Computed values

With rev-vdW-DF2, we obtain for Al(C2H5)2(acac) adsorbed on Al/Ni-terminated NiAl(110) (acac: acetylacetonate) a length of the longest C-O bond within the adsorbed species of 1.47 Å.
With rev-vdW-DF2, we obtain for Ir(CH₃CH(CH₂)CH₃)(CO)₃ adsorbed on the Al/Ir-terminated IrAl(110) surface a length of the longest C-O bond within the adsorbed species of 1.18 Å.
With rev-vdW-DF2, we obtain for Ru(cod)(CO)3 adsorbed on Ru(0001) (cod: 1,5-cyclooctadiene) (remark: a ligand is bound by another atom than usual) a length of the longest C-O bond within the adsorbed species of 1.25 Å.
Calculations on the AlH₂(acac)/Ni(111) adsorption system (acac: acetylacetonate) with rev-vdW-DF2 (remark: a bond is so stretched that an adsorbate may be little more than its pieces; a pose with a barely broken bond is lower; some starts fell apart, so it may be short-lived) yield a length of the longest C-O bond within the adsorbed species of 1.39 Å and an Al-H bond length of the adsorbed species of 1.80 Å.
With rev-vdW-DF2, we obtain for MoO2(acac)2 adsorbed on Mo(110) (acac: acetylacetonate) (remark: some starts fell apart, so it may be short-lived) a length of the longest C-O bond within the adsorbed species of 1.41 Å and a C-H bond length of the adsorbed species of 1.15 Å.
With rev-vdW-DF2, we obtain for the Ir(C₂H₄)₂(acac)/Ir(111) adsorption system (acac: acetylacetonate) a length of the longest C-O bond within the adsorbed species of 1.43 Å.
With rev-vdW-DF2, we obtain for Co(CH₂CHCH)(CO)₃ adsorbed on the Co (0001) facet a length of the longest C-O bond within the adsorbed species of 1.23 Å.
With rev-vdW-DF2, we obtain for Co(CO)₄ adsorbed on the CO-precovered Si-terminated CoSi₂(111) surface (3.6 CO/nm²) (slab area 1.12 × 10⁻¹⁴ cm² per cell) a length of the longest C-O bond within the adsorbed species of 1.28 Å.